{"formula": "Cl2La2O3Pb2S", "sg": "Pm", "xc": "DFT (PBEsol)", "remark": "doubtful: the cell and its end members may not have kept one structure", "energy of mixing from LaPbO2Cl and LaPbS2Cl in the P21/m structure [meV/atom]": 79.96}
{"formula": "Cl2La2OPb2S3", "sg": "Pm", "xc": "SevenNet-0+D3(BJ) (machine-learned potential)", "remark": "doubtful: the cell and its end members may not have kept one structure", "energy of mixing from LaPbO2Cl and LaPbS2Cl in the P21/m structure [meV/atom]": 3.444}